Task: estimate the HSE06 hybrid DFT result for CsCl-type silver bromide (space group Pm-3m, #221).
Answer: theoretical least direct gap 2.62 eV, density 6.75 g/cm³ and energy above competing phases 225 meV/atom
As measured, AgBr (face centered cubic, Fm-3m) has a density of 6.47 g/cm³. As measured, AgBr (phase not stated) has a smallest direct gap of 4.44 eV (4.2 K, exciton peak plus binding energy, optical absorption).

Q: What does r2SCAN+rVV10 give for Be2Mn2RbAs3 (space group P4mm, #99)?
A: The energy above competing phases is 39 meV/atom.

Task: estimate the r2SCAN+rVV10 result for HgCdSe2 (space group P212121).
Answer: volume 28 Å³/atom

Task: estimate the HSE06 hybrid DFT result for ZrBa6O8 (space group Fm-3m, #225).
Answer: theoretical least direct gap 4.00 eV, density 5.58 g/cm³ and energy above competing phases 44 meV/atom